First-principles data

ScMg₂Ga [#123] / r2SCAN / computed band gap: 0.00 eV
LiMnGeO₄ [#74] / HSE06 / computed band gap: 2.92 eV
SrIn₆Sn₅ [#71] / HSE06 / computed band gap: 0.00 eV
C₁₃H₁₁CuN₃O₅S [#1] / HSE06 / computed band gap: 3.52 eV
HfTaV₄ [#216] / r2SCAN / computed band gap: 0.00 eV
Pb₂VO₂F₅ [#2] / r2SCAN / computed band gap: 2.80 eV
EuAl₂Br₈ [#13] / HSE06 / computed band gap: 3.65 eV
Pd₈InP₂ [#12] / r2SCAN / computed band gap: 0.00 eV
BaBiO₂(NO₃) [#8] / r2SCAN / computed band gap: 2.46 eV
BaMgGe [P4/nmm] / HSE06 / computed band gap: 0.00 eV
C6H5OF [P21] / HSE06 / computed band gap: 4.93 eV
ruarsite (RuAsS) [#14] / HSE06 / computed band gap: 1.55 eV [expt.: optical gap = 1.2 eV (arsenopyrite type, 298 K, approximate, diffuse reflectance)]
Ba5Zn [P4/mmm] / r2SCAN / computed band gap: 0.00 eV
CaSbSe2F [P4/nmm] / r2SCAN+rVV10 / computed band gap: 0.00 eV
K₂Ti₂S₅ [#15] / HSE06 / computed band gap: 2.17 eV
Ca₂Ni₃Sn [#166] / HSE06 / computed band gap: 0.00 eV
Pd₂Pt₆Sn [#136] / HSE06 / computed band gap: 0.00 eV
Cs₃CoO₄ [#62] / r2SCAN+U / computed band gap: 1.01 eV
Rb₂PoCl₄ [#139] / HSE06 / computed band gap: 2.90 eV
K₂UGeTe₄ [#10] / HSE06 / computed band gap: 1.51 eV
In₃AsS₃ [#8] / GW (G₀W₀@r2SCAN) / computed band gap: 1.50 eV
Ba3TaAs4 [Pnma] / HSE06 / computed band gap: 0.00 eV
La₂GeTe [#160] / HSE06 / computed band gap: 0.26 eV
magnesium aluminum oxide (MgAl₂O₄) [#160] / HSE06 / computed band gap: 6.36 eV